Computed values

formula & system & functional & remark & Bader charge of Mo (ground state) [e] & Bader charge of Mo (with the core hole, counting its charge) [e] & range of the initial-state Mo 3d5/2 shifts over the like atoms (highest less lowest) [eV] \\
\hline
Mo(110) surface with a 1/2 ML (2×1) oxygen overlayer in threefold sites & surface Mo atom (bonded to O and 10 Mo, and to Cl of the adsorbate; 1.1 Å below the adsorbate-free surface's top heavy atom; one of 2 alike) beside reacted Si(nPr)Cl3 (split into C3H7Cl2Si (on O) and Cl (on Mo)), coverage 0.89 per nm² & r²SCAN on r²SCAN+rVV10 geometries & other products may be lower & 0.48 & 0.04 & 0.06 \\